Calculated properties

interstitial O2 in a-InGaZnO with In:Ga:Zn = 5:1:6 (site bordering a void, geometry at charge 0: spin-triplet O2, both O atoms without metal bonds) was studied in DD-PBE0 (remark: a learned potential made the glass; not checked against measurements, and a related check on crystals missed; one site in one model), where its (0/-2) transition level below the conduction band equals 0.53 eV, its (0/-1) acceptor level below the conduction band equals 1.02 eV and its (-1/-2) double acceptor level below the conduction band equals 0.04 eV.
Within r²SCAN+rVV10, AlMe3 adsorbed on TiN(111), with a full layer of O in the places of the next N (coverage 1.08 × 10¹⁴ cm⁻², molecular state) (remark: not checked against measurements; an idealized termination; at best metastable, as a reacted form is lower in r2SCAN+rVV10; a bond of the surface opens) is found to have a ΔE_ads relative to ½ Al2(CH3)6(g) of -0.54 eV.
Within ωB97M-V/SMD//B3LYP-D4 with no outer waters, the aqueous conversion of [CeF(OH)(H2O)6]²⁺ (square antiprismatic, singlet) to [CeF(OH)(H2O)7]²⁺ (tricapped trigonal prismatic, singlet) (any H2O consumed or released counted as liquid water) (remark: not checked against measurements) is found to have a change in standard Gibbs free energy at 25 °C of 14.9 kJ/mol.
the reaction IrCp(CO)2(g) + 5 (CH3)2NNH2(g) → Ir(s) + 5 CH3NCH2(g) + 5 HCN(g) + 2 CO(g) + 15/2 H2(g) was studied in rev-vdW-DF2 (remark: this method missed its lab check, putting depositions too far uphill), where its reaction energy from total electronic energies equals 9.80 eV, its ΔG_rxn (200 °C, each gas at 1 bar) equals -1.96 eV, its ΔG_rxn (300 °C, each gas at 1 bar) equals -3.92 eV and its ΔG_rxn (400 °C, each gas at 1 bar) equals -5.90 eV.
Ti in place of one Al atom 4.7 Å below the Al(111) surface was studied in RPBE on rescaled rev-vdW-DF2 geometries (remark: the same calculation in rev-vdW-DF2 missed its lab check on pure metals), where its formation energy of substitutional Ti on the Al site (referenced to the elemental solids) equals -1.20 eV.
Within CCSD(T)//ωB97X-D3(BJ), the gas-phase dissociative electron attachment e⁻ + SiF3(OSiH3) → SiF3 + SiH3O⁻ (remark: not checked against measurements) is found to have a thermochemical onset at 0 K of 3.03 eV.
Ru(CO)4 on O/Ru(0001) at an O precoverage of 7.9 atoms/nm² (simulation cell of 1.02 nm² in the surface plane) was studied in r²SCAN+rVV10//rev-vdW-DF2 (remark: the same calculation in rev-vdW-DF2 missed its lab check on clean surfaces), where its Ead (negative = bound) equals -3.22 eV.
Within HSE06 ΔSCF on r²SCAN geometries, an In atom (with a share of the trapped electrons; neighbours O at 2.14, 2.20, 2.20 and 2.47 Å; nearest metal Ga at 2.60 Å; 1.71 Å from the defect) at an O vacancy (charge 0; the missing O was bonded to 1 In and 2 Ga; nearest metals Ga at 1.5 Å, In at 1.7 Å, Ga at 2.5 Å, Zn at 3.3 Å and In at 3.4 Å) in amorphous InGaZnO4 with a low mass density of 5.53 g cm⁻³ (remark: not checked against measurements; a learned potential made the glass) is found to have an indium 3d core-level binding energy minus its mean value in the film without defects of -0.33 eV.
The reaction Zn* + 2 Cl* + Hacac(g) → Zn vacancy + ZnCl(acac)(g) + HCl(g) at a top Zn atom (originally bonded to 4 Cl) on δ-ZnCl2(100) surface (lateral cell area of 1.82 nm²) was studied in RPBE//r²SCAN+rVV10 (remark: r2SCAN+rVV10 missed its lab check on which materials etch), where its ΔE_rxn per atom removed (overall reaction) equals 1.48 eV.
monoclinic ZrTe3 in P21/m, No. 11 (r2SCAN cell and atomic positions, with c > a > b) was studied in r²SCAN + SOC (remark: without dispersion, so weakly bound layers or chains may lie too far apart), where its mean Fermi velocity vF equals 5.59 ×10⁵ m/s.
Within PBE0-D3(BJ), the gas-phase reaction InH2(NHtBu) → InH + tBuNH2 (remark: not checked against measurements) is found to have a one-step enthalpic barrier at 298 K of 187.4 kJ/mol and an activation entropy ΔS‡ at T = 298 K and p = 1 bar for a single step of 5 J/(mol K).
Within RPBE//r²SCAN+rVV10, the removal of one surface atom as ZnCl2(g) on wurtzite ZnO(0001), hydroxylated at 5.6 bridging OH per nm², with Cl substituted for 5.5 OH per nm² (lateral cell area of 1.08 nm²) (remark: not checked against measurements; an upper bound; the polar slab has an unscreened field) is found to have a removal energy of the most easily removed site found, with surface species providing any ligands of 2.02 eV.
Within ωB97X-D3(BJ), gaseous GeOCl2⁻ (doublet, anion of: dichlorooxogermanium) is found to have a stockholder (Hirshfeld) charge on Ge of 0.19 e, a stockholder (Hirshfeld) charge on O of -0.54 e, a Hirshfeld partial charge on each chlorine atom of -0.32 e, a net Hirshfeld spin population at the Ge site of 0.48, a net Hirshfeld spin population at the O site of 0.28 and a Hirshfeld spin on each Cl of 0.12.
gaseous NiCl2(PH3) (name: dichloro(phosphine)nickel) was studied in binary-encounter-Bethe (BEB) theory on Hartree-Fock orbitals with an ωB97M-V threshold (remark: not checked against measurements; its ionization threshold is unsure; Hartree-Fock's electronic state may differ from DFT's), where its total electron impact ionisation cross-section at 70 eV equals 13.3 Å², its total electron impact ionisation cross-section at 100 eV equals 12.9 Å², its total electron impact ionisation cross-section at 200 eV equals 10.3 Å², its total electron impact ionisation cross-section at 500 eV equals 6.16 Å² and its total electron impact ionisation cross-section at 1000 eV equals 3.79 Å².
Within DFT-r2SCAN, Hf6CoBi2 in P-62m (r2SCAN structure) is found to have a ballistic-limit conductance per cross-sectional area, current crossing the (0001) plane of 0.722 ×10¹⁵ S/m², a ballistic-limit conductance per cross-sectional area, current crossing the (10-10) plane of 0.183 ×10¹⁵ S/m², a ballistic-limit conductance per cross-sectional area, current crossing the (11-20) plane of 0.183 ×10¹⁵ S/m² and a ballistic-limit conductance per cross-sectional area, current crossing the (10-11) plane of 0.642 ×10¹⁵ S/m².
Hexanethiol adsorbed on amorphous SiO2 surface with an OH density of 4.1 nm⁻² (1.45 nm² supercell, gas pressure 10 Pa) was studied in transition-state theory on r²SCAN+rVV10 (remark: not checked against measurements; one patch of a glass that a learned potential made; the slab has a lower form), where its base-10 logarithm of the equilibrium fractional coverage of the intact adsorbate at 250 °C, without reactions equals -4.7.
an unsupported 8-cation-layer HfO2 (011) slab cleaved from the monoclinic P21/c phase (each surface carrying 3 added H2O per 37 Å²) was studied in r²SCAN on r²SCAN+rVV10 geometries (remark: not checked against measurements), where its formation energy relative to monoclinic P21/c bulk and gas-phase H2O at 0 K equals -68.1 meV per cation.
Within r²SCAN+rVV10//rev-vdW-DF2, the reaction Al(CH3)2ClF* → Al(CH3)2Cl* + F* on Al-terminated γ-TiAl(110) (remark: the same calculation in rev-vdW-DF2 missed its lab check; the slab's lower magnetic state isn't used) is found to have an activation energy (Ea) relative to the adsorbed reactant state of 1.32 eV.
Within r²SCAN + SOC + Boltzmann transport with a constant relaxation time, tetragonal SrCu2Sb2 in P4/nmm, No. 129 (after r2SCAN structural relaxation) (remark: the same calculation in r2SCAN missed its lab check on Hall coefficients for a constant mean free path; so anisotropic that a polycrystal's value can lie far from the mean) is found to have an ordinary RH at 295 K (H ∥ a, low-field limit, negative if electron-like) of 4.97 ×10⁻¹⁰ m³/C, a normal Hall coefficient at 295 K in a weak magnetic field parallel to c (negative for n-type conduction) of 1.30 ×10⁻¹⁰ m³/C and a directional mean of the ordinary Hall coefficient for ωcτ ≪ 1 at 295 K (RH < 0 for electrons) of 3.75 ×10⁻¹⁰ m³/C.
Within r²SCAN ΔSCF on HSE06 geometries, a Si atom (bonded to 3 O at 1.61 to 1.64 Å and 1 Si at 2.38 Å; 1.1 Å from the defect's centre; 4.1 Å into the amorphous SiO2 from the interface) at an O vacancy (charge 0; 4.7 Å into the amorphous SiO2 from the interface) in a stack of SiO2 on Si0.75Ge0.25(110) strained to Si (remark: atoms' shifts narrowly missed their lab check; one small model of the interface; the frozen core made Si's shifts 12% too large in test molecules) is found to have a Si 2p core-level shift relative to the same atom in the defect-free structure of -0.70 eV.
regular network In-O bond near the interface of a-InGaZnO4 with an a-Al2O3 overlayer (3.3 Å into the amorphous InGaZnO4 from interface 2, total charge 0, reaction: In-O + HF → In-F + H-O) was studied in DFT-r2SCAN (remark: one path at one site in one model; the start was held apart, and is no minimum; the start is hardly a minimum; the path dips below its start; not checked against measurements), where its initial-state energy relative to the isolated neutral site and gas-phase HF equals -0.11 eV.
Within r²SCAN+rVV10, a C atom (in CH3Cl2Si; bonded to 3 H and Si) of reacted SiMeCl3 (split into CH3Cl2Si (on Cu) and Cl (on Cu)) on bare (111)-oriented copper surface (adsorbate coverage of 1.14 per nm²) (remark: other products may be lower) is found to have a bond distance R(C–H) of 1.09 Å, a bond distance R(C–Si) of 1.86 Å and a z − z(top heavy atom of the adsorbate-free surface) of 3.3 Å.
Within r²SCAN+rVV10, H2S on clean Si(111)-(2×2) with adatoms and rest atoms (coverage 0.65 × 10¹⁴ cm⁻², molecular state) (remark: at best metastable, as a reacted form is lower in r2SCAN+rVV10) is found to have a minimum non-bonding separation of adsorbate S from surface Si of 3.67 Å and a maximum change in S–H bond length upon adsorption of 0.004 Å.
Within ωB97M-V without VV10//ωB97X-D3(BJ), gaseous SnF3(OH) (name: trifluoro(hydroxo)tin) (remark: not checked against measurements) is found to have a mean static electronic polarisability of 5.66 Å³.
The reaction C6H5FN* + H* → FC6H4NH2 at a full inhibitor layer of FC6H4NH2 (bound by FC6H4NH2 + OH* → C6H5NF* + H2O; 3.6 per nm²) on amorphous Al2O3 surface with an OH density of 7.2 nm⁻² (lateral cell area: 1.11 nm²) was studied in transition-state theory on HSE06-D3(BJ)//r²SCAN+rVV10 (remark: r2SCAN+rVV10 missed its lab check on layers' densities and losses; one patch of a glass that a learned potential made; the slab has a lower form), where its Arrhenius Ea of the forward reaction at 250 °C equals 0.80 eV, its 250 °C rate constant in the forward direction, as log10(k/s⁻¹) equals 5.1, its log10(k_rev/s⁻¹) at 250 °C equals 6.9, its Ea,des of the gaseous product at 250 °C (Arrhenius) equals 1.11 eV and its log10 k_des (k_des in s⁻¹) for the gaseous product at 250 °C equals 7.7.
Within scalar-relativistic r²SCAN, a free pair of neutral cobalt and rhenium atoms (most stable electronic state found within the spin-unrestricted approach) is found to have a mean-square total spin ⟨S²⟩ at a distance of 1.3 Å of 2.01, a mean-square total spin ⟨S²⟩ at a distance of 1.4 Å of 2.01, a mean-square total spin ⟨S²⟩ at a distance of 1.5 Å of 6.04, a mean-square total spin ⟨S²⟩ at a distance of 1.6 Å of 6.04, a mean-square total spin ⟨S²⟩ at a distance of 1.8 Å of 6.04 and a mean-square total spin ⟨S²⟩ at a distance of 2 Å of 12.07.
Within rev-vdW-DF2 on r²SCAN+rVV10 geometries, the reaction Si-N + NH3 → Si-NH2 + H-N of one molecule with one Si-N bond in amorphous Hf2Si2O5N2 network (single representative site, d(Si–N) = 1.7 Å, attacked Si coordination: 2 O + 2 N, leaving N coordination: 3 Si, ∠Si–N–Si = 122° and 123° to the breaking bond) (remark: not checked against measurements; a learned potential made the glass; other bonds change too; the search is unsure in glasses with a metal) is found to have an encounter complex energy relative to the infinitely separated molecule and glass of -1.48 eV.
Within r²SCAN+rVV10, the reaction O-H* + HfCl4 → O-HfCl3* + HCl (first ligand exchange) on hydroxylated m-ZrO2(-111), OH_br density = 4.5 nm⁻² (br = bridging) (1.33 nm² slab cell) (remark: this method missed its lab check on barriers; a more strongly bound state lies off this path) is found to have an Ea from the adsorbed state of 0.91 eV.
An In atom (bonded to 6 O; 3.39 Å from the defect) at an O vacancy holding one H (charge -1; as H on metal; the missing O was bonded to 3 In; nearest metals In at 1.4 Å, In at 1.9 Å, In at 2.3 Å, In at 3.1 Å and In at 3.8 Å) in amorphous form of In2O3 was studied in HSE06 on r²SCAN geometries (remark: such values missed their lab check, which had only other elements; a learned potential made the glass; metals trap two of the electrons, and in HSE06 such forms are almost never as stable as charge +1), where its nuclear quadrupole interaction constant C_Q(¹¹⁵In) equals 287 MHz.
O on As's site at the Ga core of the 90° Shockley partial in GaAs in F-43m (Burgers vector 1/6⟨112⟩, line along ⟨110⟩, glide plane (111), core structure: glide set, with the double-period reconstruction, one defect per 16.0 Å of line) was studied in DFT-r2SCAN (remark: this method missed its lab check in Si; includes the potential of a charged line, which depends on the cell), where its defect–dislocation binding energy for q = +1, positive for attraction equals 1.19 eV and its defect–dislocation binding energy for q = -1, positive for attraction equals 1.11 eV.
The perfect 60° dislocation in Ge in Fd-3m (Burgers vector 1/2⟨110⟩, line along ⟨110⟩, glide plane (111), core structure: shuffle set, reconstructed, split or spread over 6 Å, dipole array with cores 18 Å apart) was studied in DFT-r2SCAN (remark: not checked against measurements), where its min. ΔV_Voronoi/V_bulk at the core equals -6.5 % and its max. ΔV/V_bulk of the atomic Voronoi cells at the core equals 11.9 %.
The point defect B(Mg) in cubic MgO in Fm-3m, No. 225 (neutral, off-center B, 1 unpaired electron, defect concentration 1×10²⁰ cm⁻³) was studied in PBEsol (partly with r²SCAN force constants) + T-matrix and Boltzmann transport (remark: the same calculation in r2SCAN missed its lab check; leaves out scattering by the defect's spin or reorientation), where its average phonon-defect relaxation rate 1/τ at 2 THz, force-constant change only equals 0.71 ns⁻¹, its average phonon-defect relaxation rate 1/τ at 3 THz, force-constant change only equals 3.9 ns⁻¹, its average phonon-defect relaxation rate 1/τ at 4 THz, force-constant change only equals 15 ns⁻¹, its average phonon-defect relaxation rate 1/τ at 6 THz, force-constant change only equals 190 ns⁻¹, its average phonon-defect relaxation rate 1/τ at 8 THz, force-constant change only equals 150 ns⁻¹ and its average phonon-defect relaxation rate 1/τ at 12 THz, force-constant change only equals 200 ns⁻¹.